Simulation summary

Crystal; Space group; Case; Method; Result
TaNb3Se2; C2/m; -; r²SCAN+rVV10; "elastic shear modulus 65 GPa; tensile modulus 168 GPa"
Pt5CuSe8; F-43m; (1 0 0) slab; DFT-r2SCAN; surface formation energy 0.62 J/m^2
PbZrSc; P4/nmm; -; DFT-r2SCAN; "ρ 7.80 g/cc; energy relative to competing phases -22 meV per atom; E_coh per atom 4.66 eV/atom; density of states at the Fermi level 0.45 per eV per atom"
BaAg2Te2; Pnma; (110) surface; r²SCAN+rVV10; surface formation energy 0.59 J/m^2
Ba6ZrO8; Fm-3m; -; DFT-HSE06; E_form -2.81 eV/atom
Rb2CsSiF7; P4/mbm; -; DFT-r2SCAN; net magnetization 0.00 μB per atom
TiGeSb; P4/nmm; (001) surface; DFT-r2SCAN; surface formation energy 0.89 J/m^2
NaFePO4 (sodium iron(II) phosphate); Pnma; -; DFT-HSE06; calculated bandgap energy 4.08 eV
Ti4ON; I41md; -; r²SCAN, harmonic; "lowest Γ-point optical phonon frequency (r2SCAN, negative if imaginary) 19 cm-1; highest Γ-point phonon frequency without LO-TO splitting (r2SCAN) 604 cm-1; r2SCAN frequency of the softest cell-doubling mode (imaginary shown as negative) 129 cm-1; largest imaginary phonon frequency (r2SCAN, given as negative, 0 if none) 0 cm-1; upper limit of the r2SCAN phonon spectrum 611 cm-1; first moment of the normalized r2SCAN phonon density of states 340 cm-1"
LiAlSe2; I-42d; -; r²SCAN+rVV10; E_form -1.25 eV/atom
GePN3; P21; -; DD-r²SCANH with spin-orbit coupling; difference between the lowest direct and fundamental band gaps (E_dir − Eg) in DD-r2SCANH 0.08 eV
Ag7Ca2; Cmcm; -; DFT-r2SCAN; bulk modulus 71 GPa